1. Ti9Si5Te2 (P2_1/c): r2SCAN shear modulus 81 GPa, Young's modulus 199 GPa
2. LiGeTaWO8 (P-42_1m): r2SCAN shear modulus 79 GPa, Young's modulus 197 GPa
3. ZnHfTa2O8 (C2/c): r2SCAN shear modulus 72 GPa, Young's modulus 189 GPa
4. TiNb4S4 (C2/m): r2SCAN shear modulus 74 GPa, Young's modulus 186 GPa
5. LiEuAs (Pnma): r2SCAN shear modulus 32 GPa, Young's modulus 78 GPa
6. Ni4Zn3Sn (C2/m): r2SCAN shear modulus 45 GPa, Young's modulus 124 GPa
7. NaCeZr2N4 (R-3m): PBEsol shear modulus 80 GPa, Young's modulus 199 GPa
8. Rb4Ta5W10N20 (Pmm2): r2SCAN+rVV10 shear modulus 95 GPa, Young's modulus 250 GPa
9. ZrWSi (Pnma): r2SCAN shear modulus 115 GPa, Young's modulus 288 GPa
10. Sr3Ti14N21 (P3): r2SCAN shear modulus 66 GPa, Young's modulus 174 GPa
11. Zr2Ni5Rh (Amm2): r2SCAN shear modulus 75 GPa, Young's modulus 199 GPa
12. NaPaF6 (P4_2/m): r2SCAN+rVV10 shear modulus 23 GPa, Young's modulus 60 GPa